{"compound": "LiEu2(CN2)Br3", "space_group": "Fd-3m", "method": "DFT (r2SCAN)", "magnetisation [T]": 0.86}
{"compound": "Ba4TiRe2O12", "space_group": "R-3m, no. 166", "method": "r2SCAN+U", "magnetisation [T]": 0.090, "spin polarisation at Fermi level [%]": 99}
{"compound": "Cs3MoF8", "space_group": "Cmc21, no. 36", "method": "r2SCAN+U", "magnetisation [T]": 0.049}
{"compound": "Ti5SnSb2", "space_group": "I4/mcm, no. 140", "method": "DFT (r2SCAN)", "magnetisation [T]": 0.043, "spin polarisation at Fermi level [%]": 15}
{"compound": "La11Co4In9", "space_group": "P2/m, no. 10", "method": "DFT (r2SCAN)", "magnetisation [T]": 0.021, "spin polarisation at Fermi level [%]": 9}
{"compound": "rutile CrO2", "space_group": "P42/mnm, no. 136", "method": "r2SCAN+U", "magnetisation [T]": 0.82, "spin polarisation at Fermi level [%]": 100, "experiment": "saturation magnetisation 0.647 T (rutile, 293 K)"}
{"compound": "CoNi2", "space_group": "C2/m, no. 12", "method": "DFT (r2SCAN)", "magnetisation [T]": 1.20, "spin polarisation at Fermi level [%]": -67}
{"compound": "Sc4RuBi", "space_group": "C2/c, no. 15", "method": "DFT (r2SCAN)", "magnetisation [T]": 0.073, "spin polarisation at Fermi level [%]": -5}
{"compound": "Ba2CuF6", "space_group": "Cmce, no. 64", "method": "r2SCAN+U", "magnetisation [T]": 0.086}
{"compound": "CaAg2CrF8", "space_group": "P2/m, no. 10", "method": "r2SCAN+U", "magnetisation [T]": 0.14}
{"compound": "Tl4Ce3PuSe8", "space_group": "R-3m, no. 166", "method": "r2SCAN+rVV10", "magnetisation [T]": 0.19}
{"compound": "TaPd12Au3", "space_group": "P4/mmm, no. 123", "method": "DFT (r2SCAN)", "magnetisation [T]": 0.051, "spin polarisation at Fermi level [%]": -20}
{"compound": "Ti2V2W3", "space_group": "R-3m", "method": "DFT (r2SCAN)", "magnetisation [T]": 0.35, "spin polarisation at Fermi level [%]": -39}
{"compound": "MgNi2O4", "space_group": "Cm, no. 8", "method": "r2SCAN+U", "magnetisation [T]": 0.11, "spin polarisation at Fermi level [%]": 100}
{"compound": "Cs3RbCa2F9", "space_group": "P-3m1, no. 164", "method": "DFT (r2SCAN)", "magnetisation [T]": 0.037, "spin polarisation at Fermi level [%]": -100}
{"compound": "Cs3Rb2PuF9", "space_group": "P-3m1, no. 164", "method": "DFT (r2SCAN)", "magnetisation [T]": 0.12}
{"compound": "K2UPuS4", "space_group": "P2/m, no. 10", "method": "r2SCAN+rVV10", "magnetisation [T]": 0.43, "spin polarisation at Fermi level [%]": 100}
{"compound": "CoOCl2", "space_group": "Immm, no. 71", "method": "r2SCAN+U+rVV10", "magnetisation [T]": 0.61, "spin polarisation at Fermi level [%]": -30}
{"compound": "V7Ru5", "space_group": "Cmmm", "method": "DFT (r2SCAN)", "magnetisation [T]": 0.15, "spin polarisation at Fermi level [%]": 64}
{"compound": "CoNi6Pt", "space_group": "P-6m2, no. 187", "method": "DFT (r2SCAN)", "magnetisation [T]": 0.88, "spin polarisation at Fermi level [%]": -80}
{"compound": "BaPuO2(TeO3)2", "space_group": "C2/m, no. 12", "method": "r2SCAN+rVV10", "magnetisation [T]": 0.12}
{"compound": "KCe(CO3)2", "space_group": "C2/c, no. 15", "method": "r2SCAN+U", "magnetisation [T]": 0.082}
{"compound": "CuRuO4", "space_group": "P21/c, no. 14", "method": "r2SCAN+U", "magnetisation [T]": 0.13, "spin polarisation at Fermi level [%]": 49}
{"compound": "La4Ag3Sn", "space_group": "I4/mmm, no. 139", "method": "DFT (r2SCAN)", "magnetisation [T]": 0.043, "spin polarisation at Fermi level [%]": 39}
{"compound": "Fe6CoRu", "space_group": "R-3m, no. 166", "method": "DFT (r2SCAN)", "magnetisation [T]": 2.31, "spin polarisation at Fermi level [%]": -34}
{"compound": "Ca3MoN3", "space_group": "P63/m", "method": "DFT (r2SCAN)", "magnetisation [T]": 0.087, "spin polarisation at Fermi level [%]": 52}
{"compound": "EuCo2Si2", "space_group": "I4/mmm", "method": "DFT (r2SCAN)", "magnetisation [T]": 1.05, "spin polarisation at Fermi level [%]": 47}
{"compound": "CsK2TiF6", "space_group": "P21/c", "method": "r2SCAN+U", "magnetisation [T]": 0.062}
{"compound": "Cs2CrTiS4", "space_group": "Fddd, no. 70", "method": "r2SCAN+rVV10", "magnetisation [T]": 0.19}
{"compound": "YCr3Fe9", "space_group": "Imm2", "method": "DFT (r2SCAN)", "magnetisation [T]": 1.24, "spin polarisation at Fermi level [%]": 6}
{"compound": "CsKVCl6", "space_group": "Cm, no. 8", "method": "r2SCAN+U+rVV10", "magnetisation [T]": 0.048}
{"compound": "FeNi3", "space_group": "P4/mmm, no. 123", "method": "DFT (r2SCAN)", "magnetisation [T]": 1.33, "spin polarisation at Fermi level [%]": -75, "experiment": "FeNi3 (fcc): saturation magnetisation 1.265 T (300 K)"}